| Crystal | Space group | Case | Functional | Remark | top zone-centre optical mode [cm^-1] |
|---|---|---|---|---|---|
| Sr6AsN | C2/m | -1% uniaxial strain along [100] | r²SCAN | without LO-TO splitting | 273 |
| Ca4SeTe3 | Cmmm | +3% uniaxial strain along [010], other dimensions held | PBEsol | without LO-TO splitting | 234 |
| AlMn3V2 | P4/mmm | - | r²SCAN | doubtful; without LO-TO splitting | 311 |
| Sn4GaZnRu6 | P6/mmm | - | MACE-MPA-0 (machine-learned potential) | without LO-TO splitting | 252 |